Computed values

formula  symmetry  case  theory  result
Si₂C (disilicon carbide)  #10  (110) facet, 7.7-Å-thick slab  r2SCAN  vacuum work function 4.47 eV
AuBi₂Ca  #129  -  PBEsol  C33 76.70 GPa; C44 14.26 GPa; VRH Poisson's ratio 0.370; longitudinal wave speed c_L in a polycrystal 2.682 km s⁻¹; shear sound speed (polycrystalline) 1.219 km s⁻¹; Debye characteristic temperature from elastic data 138.3 K
SrCuO4  P-1  -  r2SCAN  mean atomic volume 13.1 Å³/atom
C₄Ge₃Si (010) surface  #8  13.0-Å-thick slab  r2SCAN  VBM depth below vacuum 4.94 eV